Computed values

Formula  Symmetry  Theory  Result
Sr5Al2Bi  #140  r²SCAN  shear modulus 16.7 GPa; Young's modulus 41.3 GPa; Poisson ratio 0.23; density 3.89 g/cm³; hydrostatic bulk modulus 25.6 GPa; universal anisotropy index 0.69
HoAs  #225  r²SCAN  elastic constant (C11) 202 GPa; elastic constant (C12) 26.4 GPa; elastic constant (C44) 47.3 GPa